DFT results

formula	symmetry	case	functional	remark	result
gas-phase reaction PtCp2 + H2O → PtCp(OH) + CpH	-	-	ωB97M-V//PBE0-D3(BJ)	not checked against measurements; the saddle lies below the separated products; the barrier from the reactants' complex may be much higher	activation enthalpy at 298 K (one step, from separated reactants) 56.0 kJ/mol; Gibbs energy of activation at 298 K and 1 bar (one step, from separated reactants) 102 kJ/mol; Gibbs energy of activation at 500 K and 1 bar (one step, from separated reactants) 133 kJ/mol; Gibbs energy of activation at 700 K and 1 bar (one step, from separated reactants) 164 kJ/mol
amorphous InGaZnO4 (cooled at 3 K/ps)	-	O atom (neighbours Zn at 2.10 Å (which has 4 O), In at 2.15 Å (6 O), In at 2.18 Å (6 O), In at 2.32 Å (6 O); 2.55 Å from the defect) at interstitial H (charge -1; as H on metal; nearest metals Zn at 1.8 Å, In at 2.0 Å, Zn at 2.1 Å, Ga at 3.1 Å and Ga at 3.4 Å)	DFT (r2SCAN)	not checked against measurements; a learned potential made the glass; usually not the lowest form at this charge; includes a lasting rearrangement of the glass; without the cell's charged background, about 0.2 eV higher per unit of positive charge; with the core hole its sign may differ	initial-state O 1s binding-energy shift (relative to its element's mean in the defect-free film) -0.44 eV; initial-state O 1s binding-energy shift (relative to the same atom without the defect) -0.59 eV
aqueous cleavage of the Si-H bond of Si(BH3⁻)(SiH3)(OH)-H (a cluster model of silicon with boron) by HF	-	3 additional explicit H₂O, etchant at 1 mol L⁻¹, associative reaction path	r2SCAN-D4/SMD//B3LYP-D4	this method missed its lab check	Gibbs energy of the reactant complex relative to the separated reactants (25 °C) 17.0 kJ/mol; Gibbs energy of the first transition state relative to the separated reactants (Si-F forms and H transfer, 25 °C) 89.6 kJ/mol; Gibbs energy of the intermediate relative to the separated reactants (adduct, 25 °C) 85.9 kJ/mol; Gibbs energy of the second transition state relative to the separated reactants (Si-H breaks and 3 H transfers, 25 °C) 94.6 kJ/mol; Gibbs energy of the product complex relative to the separated reactants (25 °C) -80.5 kJ/mol
ZB Al0.83Sc0.17N containing 16.7% lanthanum (cation basis)	-	relaxed lattice parameters and positions (zero stress), one Al32Sc8La8N48 SQS, no configurational averaging	r2SCAN+rVV10	not checked against measurements	energy relative to the wurtzite phase 68.8 meV per formula unit
vacancy of Se in free-standing monolayer WSSe (Janus 2H)	-	-	hybrid DFT (HSE06)	such values missed their lab check	transition level above valence band (0/-1) 1.83 eV; transition level below conduction band (0/-1) 0.41 eV; transition level relative to the vacuum level (0/-1) -3.99 eV
a-SiO2 with 4.1 surface OH sites per nm²	-	etch step (*O)2SiF2 + CF2(g) → (*O)SiF2-CF2-*O (CF2 inserting into the Si-O back bond; once the site has reacted with 1 HF), initial-state bond distances from one Si at the site: 1.57 and 1.58 Å to F, 1.59 and 1.61 Å to O, with the 1.61 Å bond breaking, surface cell of 1.45 nm²	rev-vdW-DF2//r2SCAN+rVV10	not checked against measurements; one patch of a glass that a learned potential made; one site of one small amorphous model; the surface is metastable, as it has a lower form	adsorption energy before reaction (negative if bound) -0.34 eV; reaction energy (from the separated reactants to the product) -0.96 eV; reaction energy (from the separated reactants to the product, at the best site found) -1.02 eV
zinc-blende InAs	F-43m	interstitial Cr	r2SCAN+rVV10	a lower state may be missing	unpaired electrons (charge +2) 4; unpaired electrons (charge +1) 5; local moment on the Cr atom (charge +2, in its PAW sphere) 3.46 μB; local moment on the Cr atom (charge +1, in its PAW sphere) 3.68 μB
cubic In2O3	-	calcium atom occupying an indium lattice site, indium site of C2 point symmetry, charge q = -1, scattering from mobile carriers omitted, [defect] = 1 × 10²⁶ m⁻³, temperature 300 K, relaxation-time approx.	r2SCAN + T-matrix and Boltzmann transport	this method missed its lab check on dopants that give free carriers; the defect's scattering is probably a little low	phonon frequency (below which 50% of the heat is carried) 1.5 THz; phonon mean free path (below which 50% of the heat is carried) 120 nm
rutile SnO2	No. 136	nickel atom occupying a tin lattice site, neutral point defects, number density 1·10²⁰ cm⁻³	r2SCAN + T-matrix and Boltzmann transport	this method missed its lab check	mean phonon-defect scattering rate (1.5 THz) 0.60 ns⁻¹; mean phonon-defect scattering rate (2 THz) 1.9 ns⁻¹; mean phonon-defect scattering rate (3 THz) 21 ns⁻¹; mean phonon-defect scattering rate (4 THz) 54 ns⁻¹; mean phonon-defect scattering rate (6 THz) 84 ns⁻¹; mean phonon-defect scattering rate (8 THz) 80 ns⁻¹
atomic chlorine adsorbed on tungsten (110)	-	-	rev-vdW-DF2	this method missed its lab check	adsorption energy (negative if bound) -4.26 eV; formation energy (against HCl(g) and H2(g)) -1.99 eV
clean Ru(0001) surface	-	reaction AlMe2(OiPr) → AlMe(OiPr)* + Me* (AlMe2(OiPr) = isopropoxodimethylaluminium) at a full inhibitor layer of aniline (bound by aniline → C6H6N* + ½ H2; 1.9 per nm²), less one molecule per cell,, lateral cell area 1.57 nm², under 10 Pa of gas	transition-state theory on rev-vdW-DF2//r2SCAN+rVV10	not checked against measurements; from a constrained structure, not a true saddle; the product can fall back, so it assumes a further step that takes 1 s; with estimated vibrations	log10 of the net rate per site in s⁻¹, ignoring competing reactions (150 °C) 2.2; log10 of the net rate per site in s⁻¹, ignoring competing reactions (250 °C) 1.8; log10 of the net rate per site in s⁻¹, ignoring competing reactions (350 °C) 1.4
penetration of atomic nitrogen into the silicon-terminated (112) surface of tetragonal-phase MoSi2	-	nitrogen coverage 1.2 nm⁻², from the most favorable site on the surface to the most favorable one at most 2.15 Å beneath it	rev-vdW-DF2 + harmonic transition-state theory	not checked against measurements	log10 of the rate constant in s⁻¹ (200 °C) -10.5; log10 of the rate constant in s⁻¹ (300 °C) -6.4; log10 of the rate constant in s⁻¹ (400 °C) -3.5
amorphous Si4O5N2	-	reaction Si-O + NH3 → Si-NH2 + H-O of one molecule with one Si-O bond, at one 1.67 Å bond picked for a low transition state and for a low product, with the attacked Si bonded to 3 O and 1 N, and the leaving O to 2 Si at an angle of 91° to the bond	transition-state theory on r2SCAN+rVV10	not checked against measurements; a learned potential made the glass; other bonds change too; may be several orders of magnitude too high; the highest of 2 saddles; no tunnelling or back reaction	log10 of the rate per bond in s⁻¹ (in equilibrium with the gas at 1 bar, 25 °C) -1.1
Si(100)-(2×1):Cl with one Cl per dimer Si atom	-	one impact of a neutral 50 eV Ar atom, incident along the normal, aimed at a point 0.1 Å from the highest atom, which is Cl, on a line that passes 0.10 Å from Cl 1.9 Å above the top and 0.67 Å from Si at the top, slab at 0 K	r2SCAN molecular dynamics	one trajectory, not a mean	greatest depth of the Ar (below the host's highest atom, negative above it) -2.83 Å; closest approach of the projectile to any Cl atom 1.35 Å; closest approach of the projectile to any Si atom 3.05 Å; greatest recoil energy of any of the slab's Si atoms 21.14 eV; greatest recoil energy of any of the slab's Cl atoms 29.53 eV
the aqueous cleavage of the Si-N bond of Si(CH3)(NH2)2-NHSiH3 (a cluster model of SiCN) by HF with H3O⁺	-	3 further explicit waters, etchant at 1 mol/L, its parts already together, associative path	r2SCAN-D4/SMD//B3LYP-D4	this method missed its lab check; the change with temperature is unreliable; probably overstates the barrier, as another protonated group would leave first; another path, with a much lower barrier, may be taken instead; ωB97M-V's Si-N barriers are far below those from measured etch rates	log10 of the Eyring rate per bond in s⁻¹ (80 °C, 1 mol/L of preassociated etchant) 6.6
CH3CH(CH2)NCHCNCCH2 on Ni-terminated δ-Ni2Si(100), indexed with b < a < c	-	-	optB88-vdW//rev-vdW-DF2	the same calculation in rev-vdW-DF2 missed its lab check	formation energy (against CH4(g), NH3(g) and H2(g)) 8.28 eV
reaction Ir(acac)(CO)2* + O* → Ir(CH3C(O)CC(CH3)O)(CO)2* + OH* on Ir(211)	-	acac: acetylacetonate	harmonic transition-state theory on RPBE//rev-vdW-DF2	-	log10 of the forward rate constant in s⁻¹ (200 °C, per site at unit coverages) -11.4; log10 of the forward rate constant in s⁻¹ (300 °C, per site at unit coverages) -7.1; log10 of the forward rate constant in s⁻¹ (400 °C, per site at unit coverages) -4.2; log10 of the backward rate constant in s⁻¹ (300 °C, per site at unit coverages) -9.9
near-interface H interstitial in Si4O5N2/Si(001)	-	Δz = 0.4 Å into Si from interface 2, 1 Si bonded in the +1 state, 1 Si in the -1 state	DFT (r2SCAN)	one site in one model; the same calculation in HSE06 missed its lab check	effective correlation energy U (charge 0) 0.30 eV
a 3-atom Ir cluster on monolayer MoTe2	-	lowest form found, unreacted with the surface	DFT (PBEsol)	the same calculation in r2SCAN+rVV10 missed its lab check; rests on an intact structure that is metastable against reacting with the surface	binding energy per atom against isolated adatoms (positive if bound) 0.81 eV; energy to detach one atom as an isolated adatom 1.95 eV; energy per atom relative to the bulk metal 3.30 eV; binding energy per atom against free atoms (positive if bound) 5.07 eV
Cu	Fm-3m	Ir on Cu's site at the 1/2⟨110⟩ 60° dislocation, Burgers vector 1/2⟨110⟩, line along ⟨110⟩, glide plane (111), one defect per 7.6 Å of line	DFT (PBEsol)	-	distance from Ir to its nearest atom (in the bulk) 2.54 Å; Löwdin charge of Ir (in the bulk) -0.49 e
clean RuAl(110) slab	-	F atom (bonded to Al and Ru of the surface) of reacted MoF6 (split into F5Mo (on Al and Ru) and F (on Al and Ru)), adsorption density 1.00 nm⁻²	r2SCAN ΔSCF on r2SCAN+rVV10 geometries	its lab check passed, but had no case like this; other products may be lower	core-level F 1s binding energy (from the Fermi level, calibrated to one measured line) 684.23 eV
thermal ALD Mo on Mo(321), pulse sequence Mo(C6H6)2 → O3 → H2	-	doses: 10 Pa for 2 s then 100 Pa for 10 s then 100 Pa for 10 s, with 5 s purges	a mean-field microkinetic model on rev-vdW-DF2 (worse than guessing on published processes)	this model missed its lab check; every site acts as a step edge in the model; the precursor already loosens a ligand as it lands; the model has no sink for the precursor's carbon, so any that stays limits growth; no sign that the precursor is stable; saturation is unsure, as dense layers rebuild the surface; rests on which adsorbates are assumed to crowd each other; the precursor may go on decomposing, so the real window may end far lower; the film may be impure; by-products leave only because the model's crowding weakens their binding	highest temperature of the ALD window (scanned from 50 to 400 °C) 400 °C
LuB4	P4/mbm	r2SCAN structure	HSE06 + Boltzmann transport with a constant relaxation time	the same calculation in r2SCAN missed its lab check on Hall coefficients for a constant mean free path; so anisotropic that a polycrystal's value can lie far from the mean	ordinary weak-field Hall coefficient at 295 K (negative if electron-like) (field along a) -4.67 ×10⁻¹⁰ m³/C; ordinary weak-field Hall coefficient at 295 K (negative if electron-like) (field along c) -13.7 ×10⁻¹⁰ m³/C; ordinary weak-field Hall coefficient at 295 K (negative if electron-like) (averaged over directions) -7.68 ×10⁻¹⁰ m³/C
gaseous Mo(NtBu)H2⁻	-	quartet, anion of: (tert-butylimido)dihydridomolybdenum	PBE0-D3(BJ)//ωB97X-D3(BJ)	-	electronic energy of the doublet relative to the quartet 0.33 eV
amorphous indium zinc oxide with an atomic In:Zn ratio of 1:1	-	O atom (neighbours Zn at 2.02 Å (which has 4 O), In at 2.11 Å (6 O), In at 2.14 Å (6 O), In at 2.19 Å (6 O)), pristine structure from quench run 3, 1 eV line broadening, absolute energy scale set by the measured peak of ZnO	LAK with a full core hole on r2SCAN geometries	such values missed their lab check; a learned potential made the glass	onset of the O K-edge absorption (where the cross-section reaches 0.25 Mb) 531.64 eV; centroid of the O K-edge absorption (over 528 to 548 eV) 538.34 eV; peak energy of the O K-edge absorption (the only peak) 537.8 eV
Te-doped Ge (Fd-3m, 6.8×10²⁰ cm⁻³, 1.56 at.% substitutional Te)	-	neutral dopants on a regular lattice, r2SCAN cell of the dopant-free crystal, SOC off, L valley used for the CBM	HSE06 on r2SCAN geometries	not checked against measurements; the sampled k-points may miss some valleys	Fermi level above the conduction band edge (undoped host with as many electrons in jellium) 0.533 eV
bare Mo(110) versus amorphous Si3N4 with surface densities of 4.3 nm⁻² NH2 and 4.3 nm⁻² NH	-	initial uptake of (diisopropylamino)silane after the inhibitor (dimethylamino)trimethylsilane (100 Pa; a layer with a one-molecule gap in each cell wherever it stays), precursor gas at 10 Pa	transition-state theory on r2SCAN+rVV10 (no better than guessing on published processes)	this method missed its lab check on sticking probabilities; first steps on ideal surfaces, not a film's selectivity; one patch of a glass that a learned potential made; the slab has a lower form; this approach missed its lab check on selectivity; uptake on Mo(110) may be too high; uptake on Si3N4 may be too low	log10 of the uptake rate on Mo(110) over that on Si3N4 (150 °C) 12.6; log10 of the uptake rate on Mo(110) over that on Si3N4 (250 °C) 11.4; log10 of the uptake rate on Mo(110) over that on Si3N4 (350 °C) 10.6
bare monoclinic ZrO2(-111)	-	surface Zr atom (bonded to 6 O, and to O of the adsorbate; 0.8 Å below the adsorbate-free surface's top heavy atom; one of 2 alike) beside intact adsorbed HCOOH, coverage 0.75 per nm²	r2SCAN+rVV10	at best metastable, as a reacted form is lower	shortest bond length Zr-O 1.99 Å; longest bond length Zr-O 2.50 Å; bond length Zr-O (to the adsorbate) 2.29 Å
W-doped polar orthorhombic (Pca2_1) Hf0.5Zr0.5O2 with W on 12.5% of the cation sites and compensating vacancies on 6.25% of the cation sites	-	σ = 0, Zr14Hf12W4O64 SQS (one configuration), monodomain, direction 1 = longest axis, direction 3 = +P defined from the fluorite structure	r2SCAN+rVV10	not checked against measurements; the polar phase is strongly distorted	elastic constant C44 61 GPa; elastic constant C55 41 GPa; elastic constant C66 83 GPa
amorphous In-Ga-Zn oxide (In:Ga:Zn = 2:1:3)	-	In atom (bonded to 6 O; 3.40 Å from the defect) at interstitial H (charge -1; as H on metal; nearest metals In at 1.7 Å, Ga at 2.6 Å, Zn at 2.7 Å, Ga at 2.8 Å and Zn at 3.1 Å)	HSE06 on r2SCAN geometries	such values missed their lab check, which had only other elements; a learned potential made the glass; usually not the lowest form at this charge; includes a lasting rearrangement of the glass	quadrupole coupling C_Q of ¹¹⁵In 202 MHz
GaAs	No. 216	Be replacing Ga at the coherent twin interface with (111) twin plane, polar rotation twin boundary, defect charge -1, with respect to the same defect in the bulk on the lower-energy side	r2SCAN (VASP)	not checked against measurements; uncertain by about 0.005 eV from the potential step across the fault	site energy (1.2 Å from the fault's middle towards the anion face, in hexagonal stacking) 0.030 eV; site energy (2.0 Å from the fault's middle towards the cation face, in cubic stacking) 0.015 eV; site energy (4.5 Å from the fault's middle towards the anion face, in cubic stacking) -0.001 eV; site energy (5.3 Å from the fault's middle towards the cation face, in cubic stacking) 0.001 eV
C diffusion into the Co/Si-terminated CoSi2(110) surface	-	carbon coverage 1.2 nm⁻², from the most favorable site on the surface to the most favorable one at most 2.15 Å beneath it	rev-vdW-DF2	not checked against measurements; a lower route may have been missed	overall barrier (without zero-point energy) 0.70 eV; zero-point correction to the barrier -0.04 eV; rate prefactor (300 °C) 9e+12 s⁻¹